DFT results

Y4AsTe3 (Cmmm) by vdW-DF-C09 (remark: doubtful: it includes the strain energy of another functional's geometry) -> energy of formation -1.53 eV per atom
HfPdCoSi2 (I-4m2) by optB88-vdW -> energy of formation -0.59 eV per atom
Ir2Al3 (P-3m1) by MACE-MPA-0 (machine-learned potential) -> energy of formation -0.80 eV per atom
MoCu4 (I4/mmm) by PET-MAD-S 1.6 (machine-learned potential) -> energy of formation 0.13 eV per atom
Zn3CdS2Se2 (Cm) by DFT-PBEsol -> energy of formation -0.69 eV per atom
HfZr5Ga3N3 (Cm) by PET-OMat-S (machine-learned potential) -> energy of formation -1.16 eV per atom
Nb2NiAl3 (R-3m) by RPA@r2SCAN -> energy of formation -0.50 eV per atom
La3AuZn2 (P4/mmm) by DFT-PBEsol -> energy of formation -0.43 eV per atom